First-principles data

| crystal | space group | case | theory | remark | result |
|---|---|---|---|---|---|
| Al3Sc | Pm-3m | freestanding (100) thin film (t = 0.61 nm), thickness 3 atomic layers, two Al-terminated surfaces, T = 300 K, I ∥ [011] | RPBE on rescaled r2SCAN geometries | not checked against measurements | ballistic conductance per width 5.73 G₀/nm; ballistic conductance per cross-sectional area 0.715 ×10¹⁵ S/m²; ratio to the bulk's ballistic conductance per area 1.27; ratio to the bulk's conductivity (at the same constant relaxation time) 0.885 |
| Ir | Fm-3m | freestanding (110) thin film (t = 0.68 nm), 5 atomic layers thick, top surface covered by an ordered fluorine overlayer at 9.5 atoms nm⁻², T = 300 K, current ∥ [1-10] | RPBE on rescaled r2SCAN geometries | not checked against measurements; functionals differ widely on its moments | ballistic conductance per width 13.4 G₀/nm; ballistic conductance per cross-sectional area 1.51 ×10¹⁵ S/m²; ratio to the bulk's ballistic conductance per area 0.756; ratio to the bulk's conductivity (at the same constant relaxation time) 0.470; ratio to the clean film's ballistic conductance (along the same crystal direction) 0.914 |